First-principles data

At the GGA-PBEsol level, Nb1 P1 in I4₁md (-3% equibiaxial strain in (110), other strain components zero) shows a strain energy of 48.84 meV per atom and a mean in-plane stress σ∥ (positive = tensile) of -17.67 GPa. According to PBE+D3(BJ), ordered W₀.₂₅Mo₀.₇₅SSe in P3m1 ((0001) biaxial strain, ε = -1.2%) has a strain energy of 4.566 meV per atom and a mean in-plane stress σ∥ (positive = tensile) of -3.193 GPa. According to PET-OMat-S (machine-learned potential), stishovite (SiO₂) in P4₂/mnm (-3% axial strain in the [100] direction) has a strain energy of 7.285 meV per atom and a σ (uniaxial, tension positive) of -10.18 GPa. At the PET-OMat-S (machine-learned potential) level, ordered ZnS₀.₈Se₀.₂ in R3m (+0.5% axial strain in the [11̄00] direction) shows a strain energy of 0.151 meV per atom and a σ (uniaxial, tension positive) of 0.455 GPa. According to PET-OMat-S (machine-learned potential), ordered Ga₀.₂₅Al₀.₇₅Sb₀.₅As₀.₅ in Pm (+1% axial strain in the [010] direction) has a strain energy of 0.637 meV per atom and a σ (uniaxial, tension positive) of 0.777 GPa. According to CHGNet 0.3.0 (machine-learned potential), Cd1 Nb1 O7 V1 Zn1 in P1 ((001) biaxial strain, ε = -2%) has a strain energy of 4.023 meV per atom and a mean in-plane stress σ∥ (positive = tensile) of -2.140 GPa. At the EAM (force field) level, beta-Ti₃Au ((001) biaxial strain, ε = +2%) shows a strain energy of 9.259 meV per atom and a mean in-plane stress σ∥ (positive = tensile) of 3.879 GPa. At the PET-OMat-S (machine-learned potential) level, ordered Hf₀.₅Zr₀.₅O₂ in Cmmm ((001) biaxial strain, ε = +1.5%) shows a strain energy of 6.012 meV per atom and a mean in-plane stress σ∥ (positive = tensile) of 4.853 GPa. At the PBE+D3(BJ) level, ordered BiSbS₁.₅Te₁.₅ in R3m ((001) biaxial strain, ε = +3%) shows a strain energy of 12.56 meV per atom and a mean in-plane stress σ∥ (positive = tensile) of 2.315 GPa. At the PET-MAD-S 1.6 (machine-learned potential) level, an isolated sheet of Nb1 Se2 (under an in-plane biaxial strain of +2%) shows a strain energy of 8.238 meV per atom and a mean in-plane stress (σxx + σyy)/2 (negative in compression) of 1.830 N/m. At the MACE-MPA-0 (machine-learned potential) level, ordered Sn₀.₂₅Si₀.₂₅Ge₀.₅ in R3m ((0001) biaxial strain, ε = +1.6%) shows a strain energy of 4.234 meV per atom and a mean in-plane stress σ∥ (positive = tensile) of 1.637 GPa. At the GFN1-xTB (tight binding) level, Al3 As2 P1 in P3m1 (+1.5% [112̄0]/[0001] shear strain) shows a strain energy of 0.398 meV per atom and a τ_shear of 0.398 GPa. At the PET-OMat-S (machine-learned potential) level, an isolated sheet of ordered Hf₀.₇₅Ti₀.₂₅Se₂ (uniaxially strained in-plane by -0.5%, normal to a shortest lattice vector) shows a strain energy of 0.169 meV per atom and a uniaxial membrane stress (negative in compression) of -0.293 N/m. According to r²SCAN+rVV10, inverse perovskite Ca₃SnO (uniaxial [001] strain of +2.25%, laterally clamped) has a strain energy of 4.422 meV per atom and a σ (uniaxial, tension positive) of 2.592 GPa. According to r²SCAN, ordered Sn₀.₅Si₀.₂₅Ge₀.₂₅O₂ in P1 ((010) biaxial strain, ε = -1.6%) has a strain energy of 1.165 meV per atom and a mean in-plane stress σ∥ (positive = tensile) of -0.609 GPa. At the rigid-ion Morse (force field) level, ordered Ge₀.₂₅Si₀.₇₅O₂ in Cmmm ((001) biaxial strain, ε = +0.5%) shows a strain energy of 0.572 meV per atom and a mean in-plane stress σ∥ (positive = tensile) of 2.083 GPa. At the PET-OMat-S (machine-learned potential) level, PtIrSi2 in Pmn21 (+1% biaxial strain in the (001) plane) shows a strain energy of 3.256 meV per atom and a mean in-plane stress σ∥ (positive = tensile) of 3.488 GPa. According to PET-OMat-S (machine-learned potential), Al5 Cu5 Ru2 in R3 ((0001) biaxial strain, ε = +1%) has a strain energy of 1.985 meV per atom and a mean in-plane stress σ∥ (positive = tensile) of 2.211 GPa. At the GGA-PBE level, SnSi3C4 in P3m1 (+1% biaxial strain in the (0001) plane) shows a strain energy of 3.373 meV per atom and a mean in-plane stress σ∥ (positive = tensile) of 4.459 GPa. According to PET-OMAD-S (machine-learned potential), SnSi3CGe3 in Cm (-0.75% biaxial strain in the (010) plane) has a strain energy of 0.958 meV per atom and a mean in-plane stress σ∥ (positive = tensile) of -1.103 GPa. At the GGA-PBEsol level, N2 S1 Se1 Sn1 in I4̄m2 (uniaxial [110] strain of +2%, laterally clamped) shows a strain energy of 2.883 meV per atom and a σ (uniaxial, tension positive) of 3.174 GPa. At the LDA level, PtNi3Ge4 in Pmc21 (+3% uniaxial strain along [100]) (remark: doubtful) shows a strain energy of 4.214 meV per atom. According to MACE-MPA-0 (machine-learned potential), InGaAl2O6 in Cm (+3% biaxial strain in the (100) plane) has a strain energy of 15.43 meV per atom and a mean in-plane stress σ∥ (positive = tensile) of 7.067 GPa. According to GGA-PBEsol, Al2 In1 O6 Sc1 in R3 ((101̄0) biaxial strain, ε = +1%) has a strain energy of 1.738 meV per atom and a mean in-plane stress σ∥ (positive = tensile) of 3.095 GPa.